DFT results

Formula, Functional, Remark, Rate per path of descending the step by exchange (25 °C) [s⁻¹], Rate per path of descending the step by exchange (100 °C) [s⁻¹], Rate per path of descending the step by exchange (250 °C) [s⁻¹], Rate per path of descending the step by exchange (400 °C) [s⁻¹]
"a single Cu adatom at an A step (with a square microfacet), with In in every second site of its edge, of Cu(111)", transition-state theory on PBEsol with r²SCAN+rVV10's prefactor, "the same calculation in r2SCAN+rVV10 missed its lab check on barriers; the adatom is metastable, as it's lower once it enters or rearranges the surface; the added element's arrangement is assumed; the prefactor is assumed, and may be tenfold off", 1.5e+09, 6.3e+09, 3.3e+10, 8.2e+10